formula, space group, theory, remark, E_f [eV atom⁻¹]
CNSb2Ti4, No. 164, DFT-HSE06, doubtful: it includes the strain energy of another functional's geometry, -1.0
CdHg2Te4Zn, No. 38, PET-OMat-S (machine-learned potential), -, -0.3
Cl4CsPdRb, No. 47, SevenNet-l3i5 (machine-learned potential), -, -1.4
ordered Mg0.6Zn0.4O, No. 12, DFT-PBEsol, -, -2.2
Ni7Al, I4/mmm, DFT-PBEsol, -, -0.2
CuSSeY, No. 35, DFT-HSE06, -, -1.5
AgH6LiRu, No. 187, SCAN, doubtful: it includes the strain energy of another functional's geometry, 0.2
AsN2PTa4, No. 187, DFT-r2SCAN, -, -0.7
Br6HfLi2, No. 162, rVV10, -, -1.8
Ca2MgSe3, No. 71, LAK, -, -1.9
GaIn3Se2Y4, No. 6, PET-OMAD-S (machine-learned potential), -, -1.0
AlGa2Sb5Y2, No. 160, DFT-PBEsol, -, -0.2